Relaxed structures from a DFT study of Ni substituting for Si at the coherent interface of C54 TiSi2(001) with O-terminated α-quartz SiO2(0001)

They can include metastable forms and reference structures, such as a clean host or a free molecule. Learned potentials proposed many of the starting structures, and made any amorphous part.

A slab (O36Si53Ti19, net moment 1 μB), relaxed in r2SCAN with the first 18 atoms held:
108
Lattice="7.1153 4.1324 0 -7.1577 4.1324 0 0 0 37.04" pbc="T T F"
Si -4.676 4.954 15.169
Si 0.068 4.98 15.175
Si 4.831 4.99 15.181
O -5.15 3.595 15.866
O -0.385 3.609 15.864
O 4.371 3.619 15.863
O 2.377 1.972 16.343
O -2.396 1.996 16.363
O -0.05 6.122 16.351
Ti -0.74 3.095 17.642
Ti 4.021 3.1 17.641
Ti 1.616 7.224 17.646
Si -3.191 1.908 17.869
Si 1.578 1.91 17.852
Si -0.834 6.043 17.862
Si -0.539 0.388 18.054
Si -2.941 4.523 18.057
Si 1.821 4.516 18.051
O -0.459 1.627 6.486
O -2.864 5.766 6.491
O 1.908 5.77 6.487
O -0.681 2.888 7.469
O 4.078 2.895 7.476
O 1.686 7.029 7.472
Si -0.055 1.504 8.046
Si 2.308 5.642 8.047
Si -2.457 5.64 8.05
O 1.452 1.465 8.558
O -0.948 5.593 8.556
O 3.814 5.597 8.563
O -0.906 0.632 9.107
O -3.309 4.773 9.113
O 1.452 4.772 9.105
Si -4.786 4.984 9.726
Si -0.024 4.98 9.72
Si 4.735 4.978 9.726
O -5.323 3.572 10.292
O -0.554 3.564 10.285
O 4.198 3.567 10.294
O -2.348 1.848 10.998
O 2.394 1.857 10.996
O 0 5.982 10.993
Si -1.418 3.038 11.551
Si 3.328 3.041 11.558
Si 0.926 7.173 11.555
O 0.027 0.053 12.187
O -2.357 4.189 12.173
O 2.397 4.194 12.188
O -0.422 2.546 12.726
O 4.317 2.539 12.733
O 1.922 6.679 12.729
Si 0.103 1.162 13.361
Si -2.299 5.289 13.355
Si 2.457 5.301 13.365
O 1.61 1.321 13.903
O -0.797 5.472 13.904
O 3.959 5.484 13.915
O -3.164 4.827 14.639
O 1.584 4.858 14.649
O -0.771 0.734 14.651
Ti -4.345 5.244 20.009
Ti 0.414 5.241 20.005
Ti 5.173 5.243 20.006
Si -4.335 2.508 20.061
Si 0.424 2.506 20.055
Si -1.961 3.817 20.087
Si 2.794 3.818 20.09
Si -1.98 6.642 20.059
Si 0.395 7.949 20.085
Ti 0.44 1.103 22.203
Si -1.909 2.486 22.195
Si 2.846 2.487 22.206
Si -4.373 3.849 22.182
Si 0.39 3.847 22.18
Si 5.143 3.853 22.176
Ti -1.965 5.241 22.201
Ti 2.791 5.244 22.207
Si 0.442 6.62 22.196
Si -0.792 1.758 24.323
Ti -3.136 3.175 24.319
Ti 1.608 3.166 24.33
Si -5.488 4.564 24.341
Si -0.732 4.574 24.315
Si 4.017 4.569 24.321
Si -3.199 5.891 24.34
Si 1.563 5.933 24.341
Ti -0.794 7.3 24.318
Ti -0.747 3.173 26.425
Si -0.703 0.414 26.459
Si 1.604 1.794 26.496
Ti -5.498 3.185 26.534
Ti 3.988 3.173 26.454
Si -3.078 4.527 26.499
Si 1.631 4.572 26.451
Si -0.795 5.927 26.468
Si 3.966 5.93 26.45
Si 0.526 2.607 28.615
Si -1.79 3.903 28.626
Si 2.663 3.87 28.564
Ti -4.299 5.183 28.64
Ti 5.133 5.151 28.571
Ti 0.409 5.332 28.641
Si 2.839 6.424 28.617
Si -2.001 6.48 28.556
Si -6.672 4.026 28.654
Si -2.917 2.921 30.414
Si -0.808 7.278 30.409
Ti -0.573 1.594 30.561

A slab (NiO36Si52Ti19, net moment 1.5 μB), relaxed in r2SCAN with the first 18 atoms held:
108
Lattice="7.1153 4.1324 0 -7.1577 4.1324 0 0 0 37.04" pbc="T T F"
Si -4.676 4.954 15.169
Si 0.068 4.98 15.175
Si 4.831 4.99 15.181
O -5.15 3.595 15.866
O -0.385 3.609 15.864
O 4.371 3.619 15.863
O 2.377 1.972 16.343
O -2.396 1.996 16.363
O -0.05 6.122 16.351
Ti -0.74 3.095 17.642
Ti 4.021 3.1 17.641
Ti 1.616 7.224 17.646
Si -3.191 1.908 17.869
Si 1.578 1.91 17.852
Si -0.834 6.043 17.862
Si -0.539 0.388 18.054
Si -2.941 4.523 18.057
Si 1.821 4.516 18.051
O -0.459 1.626 6.483
O -2.864 5.765 6.488
O 1.907 5.772 6.485
O -0.682 2.887 7.466
O 4.078 2.894 7.472
O 1.687 7.03 7.472
Si -0.055 1.503 8.043
Si -2.457 5.64 8.047
Si 2.308 5.642 8.045
O 1.452 1.467 8.556
O -0.948 5.594 8.554
O 3.814 5.595 8.56
O -0.906 0.631 9.104
O -3.31 4.772 9.109
O 1.452 4.772 9.102
Si -4.787 4.984 9.723
Si -0.024 4.98 9.718
Si 4.735 4.977 9.723
O -5.324 3.573 10.29
O -0.554 3.564 10.282
O 4.198 3.566 10.292
O -2.349 1.848 10.994
O 2.396 1.856 10.994
O 0.001 5.982 10.991
Si -1.418 3.038 11.549
Si 3.329 3.041 11.556
Si 0.926 7.173 11.553
O 0.027 0.052 12.186
O -2.356 4.188 12.172
O 2.397 4.193 12.187
O -0.422 2.544 12.724
O 4.318 2.538 12.732
O 1.923 6.678 12.727
Si 0.103 1.161 13.36
Si -2.298 5.289 13.354
Si 2.457 5.3 13.364
O 1.61 1.32 13.903
O -0.797 5.472 13.903
O 3.959 5.484 13.914
O -0.771 0.734 14.65
O -3.164 4.827 14.638
O 1.584 4.858 14.648
Ti -4.344 5.244 20.004
Ti 0.413 5.245 20.003
Ti 5.174 5.242 20.007
Si -4.336 2.511 20.062
Si 0.422 2.504 20.052
Si -1.964 3.813 20.087
Si 2.797 3.822 20.086
Si -1.978 6.642 20.06
Si 0.399 7.953 20.087
Ti 0.439 1.113 22.203
Si -1.907 2.483 22.197
Si 2.856 2.49 22.187
Si 5.15 3.849 22.182
Si -4.378 3.853 22.178
Si 0.386 3.852 22.174
Ti -1.96 5.234 22.2
Ti 2.793 5.244 22.205
Si 0.437 6.628 22.2
Ti -3.151 3.171 24.31
Ti 1.613 3.163 24.3
Si -0.741 4.55 24.33
Si 4.024 4.583 24.322
Si -3.189 5.89 24.317
Si 1.569 5.935 24.332
Ti -0.786 7.307 24.339
Si -0.772 1.782 24.356
Si -5.507 4.591 24.35
Ti 4.042 3.16 26.42
Si 1.597 4.552 26.401
Si -0.776 0.452 26.471
Si 1.703 1.817 26.458
Ti -5.546 3.21 26.498
Ti -0.754 3.155 26.506
Si -3.126 4.534 26.461
Si -0.794 5.907 26.478
Si 3.937 5.956 26.463
Ni 0.417 1.326 28.266
Si 2.739 3.896 28.396
Si -1.941 4.04 28.629
Ti 0.407 5.007 28.607
Ti 4.999 5.128 28.616
Si 2.619 6.431 28.579
Si -1.908 6.527 28.566
Ti -4.253 5.156 28.674
Si 0.262 7.529 28.964
Si 1.521 2.773 29.92
Ti -0.825 2.503 30.283
Si -3.268 3.143 30.344

A slab (NiO36Si52Ti19, net moment 0.4 μB), relaxed in r2SCAN with the first 18 atoms held:
108
Lattice="7.1153 4.1324 0 -7.1577 4.1324 0 0 0 37.04" pbc="T T F"
Si -4.676 4.954 15.169
Si 0.068 4.98 15.175
Si 4.831 4.99 15.181
O -5.15 3.595 15.866
O -0.385 3.609 15.864
O 4.371 3.619 15.863
O 2.377 1.972 16.343
O -2.396 1.996 16.363
O -0.05 6.122 16.351
Ti -0.74 3.095 17.642
Ti 4.021 3.1 17.641
Ti 1.616 7.224 17.646
Si -3.191 1.908 17.869
Si 1.578 1.91 17.852
Si -0.834 6.043 17.862
Si -0.539 0.388 18.054
Si -2.941 4.523 18.057
Si 1.821 4.516 18.051
O -0.458 1.627 6.485
O -2.864 5.767 6.49
O 1.908 5.77 6.486
O -0.681 2.888 7.469
O 4.08 2.896 7.475
O 1.687 7.029 7.472
Si -0.055 1.504 8.045
Si -2.457 5.641 8.049
Si 2.308 5.642 8.047
O 1.453 1.466 8.558
O -0.947 5.593 8.556
O 3.815 5.597 8.562
O -0.905 0.632 9.106
O -3.308 4.774 9.112
O 1.453 4.773 9.105
Si -4.786 4.985 9.725
Si -0.023 4.981 9.72
Si 4.736 4.978 9.725
O -5.322 3.572 10.292
O -0.553 3.565 10.284
O 4.198 3.567 10.294
O -2.348 1.848 10.997
O 2.395 1.857 10.996
O 0 5.983 10.992
Si -1.418 3.039 11.55
Si 3.329 3.042 11.557
Si 0.926 7.174 11.554
O 0.027 0.054 12.186
O -2.357 4.19 12.172
O 2.397 4.194 12.188
O -0.423 2.546 12.726
O 4.318 2.539 12.733
O 1.922 6.679 12.729
Si 0.103 1.162 13.361
Si -2.298 5.29 13.354
Si 2.457 5.301 13.365
O 1.61 1.321 13.904
O -0.797 5.472 13.904
O 3.959 5.485 13.915
O -3.164 4.827 14.638
O 1.584 4.858 14.649
O -0.771 0.734 14.65
Ti -4.342 5.245 20.005
Ti 0.415 5.244 20.002
Ti 5.175 5.245 20.012
Si -4.335 2.512 20.064
Si 0.426 2.505 20.056
Si -1.964 3.814 20.089
Si 2.798 3.819 20.084
Si -1.977 6.641 20.062
Si 0.397 7.955 20.09
Ti 0.431 1.114 22.212
Si -1.906 2.488 22.214
Si 2.852 2.487 22.19
Si -4.369 3.854 22.179
Si 0.382 3.851 22.173
Si 5.143 3.852 22.189
Ti -1.961 5.236 22.205
Ti 2.8 5.238 22.202
Si 0.439 6.619 22.194
Ti -3.162 3.168 24.326
Ti 1.617 3.172 24.299
Si -0.736 4.541 24.339
Si -5.498 4.591 24.324
Si 4.038 4.589 24.345
Si -3.183 5.909 24.33
Si 1.562 5.897 24.312
Ti -0.778 7.303 24.328
Si -0.797 1.772 24.375
Si 1.691 1.843 26.443
Si 1.601 4.536 26.424
Ti 1.591 7.31 26.428
Ti -0.766 3.155 26.529
Ti 4.03 3.167 26.47
Si -3.131 4.537 26.479
Si 6.376 4.489 26.528
Si -0.799 5.91 26.475
Si 3.909 5.97 26.503
Si 0.424 1.744 28.462
Si 2.791 3.998 28.463
Si -1.954 4.205 28.643
Ti 0.415 4.989 28.628
Ti 5.084 5.242 28.606
Si 2.528 6.571 28.637
Si -1.685 6.684 28.597
Ni 0.375 7.713 28.574
Ti -4.26 5.28 28.653
Si 1.667 3.002 30.194
Si -3.207 3.135 30.335
Ti -0.757 2.855 30.386

A slab (NiO36Si52Ti19, net moment 0.4 μB), relaxed in r2SCAN with the first 18 atoms held:
108
Lattice="7.1153 4.1324 0 -7.1577 4.1324 0 0 0 37.04" pbc="T T F"
Si -4.676 4.954 15.169
Si 0.068 4.98 15.175
Si 4.831 4.99 15.181
O -5.15 3.595 15.866
O -0.385 3.609 15.864
O 4.371 3.619 15.863
O 2.377 1.972 16.343
O -2.396 1.996 16.363
O -0.05 6.122 16.351
Ti -0.74 3.095 17.642
Ti 4.021 3.1 17.641
Ti 1.616 7.224 17.646
Si -3.191 1.908 17.869
Si 1.578 1.91 17.852
Si -0.834 6.043 17.862
Si -0.539 0.388 18.054
Si -2.941 4.523 18.057
Si 1.821 4.516 18.051
O -0.458 1.627 6.486
O -2.864 5.77 6.492
O 1.91 5.771 6.488
O -0.68 2.888 7.47
O 4.08 2.898 7.479
O 1.687 7.03 7.474
Si -0.054 1.504 8.046
Si 2.309 5.643 8.049
Si -2.456 5.642 8.051
O 1.453 1.465 8.559
O -0.946 5.594 8.556
O 3.815 5.598 8.564
O -0.905 0.633 9.107
O -3.307 4.775 9.114
O 1.454 4.773 9.106
Si -4.785 4.985 9.726
Si -0.023 4.981 9.721
Si 4.736 4.979 9.727
O -5.321 3.572 10.293
O -0.553 3.566 10.286
O 4.199 3.567 10.295
O -2.347 1.849 10.999
O 2.395 1.858 10.997
O 0.001 5.984 10.993
Si -1.418 3.04 11.552
Si 3.329 3.043 11.558
Si 0.927 7.175 11.556
O 0.027 0.055 12.185
O -2.357 4.191 12.173
O 2.397 4.196 12.188
O -0.423 2.547 12.728
O 4.317 2.54 12.735
O 1.921 6.681 12.731
Si 0.103 1.163 13.361
Si -2.299 5.29 13.355
Si 2.457 5.302 13.365
O 1.61 1.321 13.904
O -0.797 5.473 13.904
O 3.959 5.485 13.915
O -3.164 4.827 14.639
O 1.584 4.858 14.649
O -0.771 0.734 14.65
Ti -4.345 5.245 20.008
Ti 0.415 5.242 20.002
Ti 5.174 5.243 20.007
Si -4.336 2.507 20.061
Si 0.424 2.506 20.052
Si -1.962 3.819 20.088
Si 2.797 3.818 20.089
Si -1.976 6.641 20.062
Si 0.396 7.948 20.084
Ti 0.443 1.107 22.195
Si -1.911 2.485 22.196
Si 2.849 2.489 22.204
Si -4.37 3.848 22.18
Si 0.394 3.849 22.172
Si 5.145 3.855 22.181
Ti -1.966 5.242 22.21
Ti 2.796 5.24 22.207
Si 0.453 6.62 22.195
Si -0.799 1.751 24.316
Ti -3.143 3.181 24.32
Ti 1.608 3.168 24.325
Si -5.493 4.571 24.327
Si -0.733 4.562 24.312
Si 4.027 4.575 24.344
Si 1.568 5.909 24.339
Ti -0.782 7.295 24.315
Si -3.194 5.919 24.355
Si -0.676 0.4 26.432
Ti -0.791 3.178 26.424
Si 1.638 1.786 26.474
Ti 4.019 3.182 26.513
Si -3.136 4.562 26.493
Si 1.636 4.557 26.469
Si -0.781 5.897 26.462
Si 3.911 5.936 26.465
Ti 1.601 7.313 26.489
Ti -1.886 1.143 28.516
Si 0.382 2.459 28.452
Si -1.967 3.978 28.606
Si 2.808 4.022 28.598
Si -1.784 6.566 28.595
Ti 0.44 5.173 28.653
Ti -4.353 5.278 28.654
Si 2.716 6.638 28.7
Si 0.441 7.906 28.749
Ni -2.656 2.582 30.156
Si 1.625 3.07 30.364
Ti -0.174 1.327 30.534

A slab (NiO36Si52Ti19, net moment 0.7 μB), relaxed in r2SCAN with the first 18 atoms held:
108
Lattice="7.1153 4.1324 0 -7.1577 4.1324 0 0 0 37.04" pbc="T T F"
Si -4.676 4.954 15.169
Si 0.068 4.98 15.175
Si 4.831 4.99 15.181
O -5.15 3.595 15.866
O -0.385 3.609 15.864
O 4.371 3.619 15.863
O 2.377 1.972 16.343
O -2.396 1.996 16.363
O -0.05 6.122 16.351
Ti -0.74 3.095 17.642
Ti 4.021 3.1 17.641
Ti 1.616 7.224 17.646
Si -3.191 1.908 17.869
Si 1.578 1.91 17.852
Si -0.834 6.043 17.862
Si -0.539 0.388 18.054
Si -2.941 4.523 18.057
Si 1.821 4.516 18.051
O -0.459 1.627 6.486
O -2.864 5.768 6.491
O 1.908 5.77 6.487
O -0.681 2.889 7.469
O 4.079 2.896 7.477
O 1.687 7.029 7.473
Si -0.055 1.504 8.046
Si 2.308 5.642 8.047
Si -2.457 5.641 8.05
O 1.453 1.465 8.557
O -0.947 5.594 8.557
O 3.814 5.597 8.563
O -0.905 0.633 9.107
O -3.308 4.774 9.113
O 1.453 4.772 9.105
Si -4.786 4.985 9.725
Si -0.023 4.981 9.72
Si 4.736 4.978 9.726
O -5.322 3.573 10.292
O -0.554 3.565 10.285
O 4.198 3.567 10.294
O -2.349 1.848 10.998
O 2.394 1.857 10.996
O 0.001 5.982 10.993
Si -1.418 3.038 11.551
Si 3.328 3.042 11.558
Si 0.926 7.174 11.555
O 0.027 0.053 12.186
O -2.357 4.189 12.173
O 2.397 4.194 12.188
O -0.422 2.546 12.726
O 4.317 2.539 12.734
O 1.922 6.68 12.729
Si 0.103 1.162 13.361
Si -2.299 5.29 13.355
Si 2.457 5.301 13.365
O 1.61 1.32 13.903
O -0.797 5.472 13.904
O 3.96 5.484 13.914
O -3.164 4.827 14.639
O 1.584 4.858 14.649
O -0.771 0.734 14.651
Ti -4.345 5.245 20.005
Ti 0.415 5.242 20.001
Ti 5.173 5.246 20.006
Si -4.337 2.509 20.06
Si 0.425 2.51 20.055
Si -1.959 3.821 20.087
Si 2.794 3.815 20.087
Si -1.98 6.638 20.056
Si 0.397 7.953 20.085
Ti 0.431 1.113 22.201
Si -1.919 2.492 22.198
Si 2.846 2.49 22.203
Si -4.371 3.849 22.176
Si 0.383 3.85 22.176
Si 5.138 3.855 22.178
Ti -1.966 5.245 22.206
Ti 2.797 5.234 22.2
Si 0.454 6.621 22.186
Si -0.797 1.781 24.335
Ti -3.148 3.183 24.328
Ti 1.607 3.171 24.328
Si -5.499 4.593 24.31
Si -0.751 4.577 24.338
Si 4.016 4.555 24.338
Si 1.571 5.883 24.319
Ti -0.784 7.297 24.304
Si -3.168 5.929 24.364
Si -0.683 0.413 26.409
Ti -5.476 3.164 26.404
Si -0.661 5.918 26.432
Si 1.609 1.801 26.482
Ti -0.822 3.213 26.476
Ti 4.044 3.165 26.533
Si 1.632 4.541 26.496
Si -3.227 4.587 26.46
Si 3.934 5.926 26.454
Ni -1.97 5.376 28.175
Si 0.277 2.383 28.493
Ti 5.186 5.145 28.507
Si 0.482 7.854 28.479
Si 2.808 3.953 28.634
Si 2.817 6.561 28.599
Ti 0.464 5.146 28.711
Ti -4.479 5.181 28.686
Si -2.083 3.394 29.015
Si -1.392 6.986 29.669
Ti -0.055 0.88 30.438
Si 1.553 2.979 30.353

A slab (O36Si53Ti19, net moment 0.8 μB), relaxed in r2SCAN with the first 18 atoms held:
108
Lattice="7.1153 4.1324 0 -7.1577 4.1324 0 0 0 37.04" pbc="T T F"
Si -4.676 4.954 15.169
Si 0.068 4.98 15.175
Si 4.831 4.99 15.181
O -5.15 3.595 15.866
O -0.385 3.609 15.864
O 4.371 3.619 15.863
O 2.377 1.972 16.343
O -2.396 1.996 16.363
O -0.05 6.122 16.351
Ti -0.74 3.095 17.642
Ti 4.021 3.1 17.641
Ti 1.616 7.224 17.646
Si -3.191 1.908 17.869
Si 1.578 1.91 17.852
Si -0.834 6.043 17.862
Si -0.539 0.388 18.054
Si -2.941 4.523 18.057
Si 1.821 4.516 18.051
O -0.459 1.627 6.483
O -2.862 5.768 6.49
O 1.908 5.771 6.486
O -0.68 2.889 7.466
O 4.078 2.897 7.474
O 1.684 7.029 7.473
Si -0.055 1.504 8.043
Si -2.456 5.643 8.05
Si 2.307 5.642 8.046
O 1.453 1.464 8.554
O -0.948 5.598 8.558
O 3.813 5.599 8.562
O -0.906 0.634 9.104
O -3.309 4.776 9.112
O 1.452 4.771 9.102
Si -4.787 4.986 9.724
Si -0.023 4.981 9.72
Si 4.735 4.979 9.724
O -5.322 3.573 10.291
O -0.555 3.565 10.282
O 4.198 3.567 10.292
O -2.347 1.847 10.997
O 2.392 1.86 10.993
O 0.003 5.982 10.994
Si -1.418 3.038 11.55
Si 3.328 3.042 11.556
Si 0.927 7.174 11.555
O 0.027 0.053 12.185
O -2.357 4.189 12.173
O 2.398 4.195 12.186
O -0.421 2.546 12.724
O 4.317 2.538 12.731
O 1.924 6.681 12.729
Si 0.103 1.162 13.36
Si -2.299 5.289 13.354
Si 2.458 5.302 13.364
O 1.61 1.32 13.903
O -0.797 5.472 13.904
O 3.959 5.484 13.914
O -0.771 0.734 14.649
O -3.164 4.827 14.638
O 1.583 4.858 14.647
Ti -4.346 5.245 20.007
Ti 0.414 5.243 20.004
Ti 5.173 5.243 20.008
Si -4.338 2.509 20.061
Si 0.424 2.508 20.057
Si -1.963 3.817 20.088
Si 2.794 3.818 20.088
Si -1.979 6.641 20.061
Si 0.394 7.949 20.087
Ti 0.432 1.109 22.201
Si -1.912 2.488 22.198
Si 2.839 2.49 22.202
Si 0.382 3.85 22.179
Si -4.378 3.852 22.179
Si 5.143 3.85 22.182
Ti -1.969 5.242 22.205
Ti 2.791 5.24 22.205
Si 0.442 6.621 22.2
Si -0.8 1.759 24.333
Ti -3.151 3.171 24.313
Ti 1.6 3.175 24.332
Si -5.497 4.585 24.328
Si -0.741 4.573 24.327
Si 4.018 4.561 24.329
Si -3.2 5.916 24.333
Si 1.558 5.904 24.331
Ti -0.788 7.3 24.332
Ti -0.789 3.178 26.442
Ti 1.611 7.301 26.442
Si 1.585 1.814 26.487
Ti 3.99 3.173 26.486
Si 6.395 4.53 26.487
Si -3.138 4.559 26.45
Si 1.619 4.566 26.493
Si -0.797 5.911 26.494
Si 3.96 5.918 26.45
Ti -1.884 1.099 28.622
Si -4.201 2.496 28.581
Si 0.294 2.497 28.57
Si -6.586 3.843 28.574
Si -2.092 3.847 28.583
Si 2.844 4.07 28.576
Ti -4.411 5.246 28.622
Si -2.022 6.406 28.574
Ti 0.41 5.236 28.695
Si 1.676 3.235 30.358
Si -0.854 7.237 30.36
Ti 0.428 1.107 30.591
